Calculations on rhombohedral La₆MoSe₁₂ (space group R3̄) with r2SCAN meta-GGA (remark: doubtful: the gap is so narrow that the bands may be inverted) yield a harmonic average of the effective mass of holes over crystal directions of 0.770 m₀.